{"formula": "rhombohedral InTi4Se8", "sg": "R-3m", "xc": "r²SCAN+rVV10", "states at the Fermi level [per eV per atom]": 0.37}
{"formula": "tetragonal CrNi12Ge3", "sg": "P4/mmm", "xc": "r2SCAN", "states at the Fermi level [per eV per atom]": 0.59}
{"formula": "monoclinic Er4Ni2InGe4", "sg": "C2/m", "xc": "r2SCAN", "states at the Fermi level [per eV per atom]": 0.28}
{"formula": "monoclinic Pd5Cu5Au2", "sg": "C2/m", "xc": "r2SCAN", "states at the Fermi level [per eV per atom]": 0.38}
{"formula": "rhombohedral Mg2IrZn3", "sg": "R-3m", "xc": "r2SCAN", "states at the Fermi level [per eV per atom]": 0.34}
{"formula": "tetragonal PtAu2Zn3", "sg": "P4/mmm", "xc": "r2SCAN", "states at the Fermi level [per eV per atom]": 0.29}
{"formula": "CuAu7Al2", "sg": "I4/mmm", "xc": "r2SCAN", "states at the Fermi level [per eV per atom]": 0.31}
{"formula": "monoclinic Y6SnP2Te3", "sg": "C2/m", "xc": "r²SCAN+rVV10", "states at the Fermi level [per eV per atom]": 0.36}